First-principles data

DFT-PBEsol gives Ag4ZnIn2 (100) (space group C2/m, monoclinic) (film thickness 17.4 Å) (remark: doubtful) a work function of 4.10 eV.